Simulation summary

1. SnSi2 (P3m1, no. 156): RPBE mean atomic volume 26.1 Å³ per atom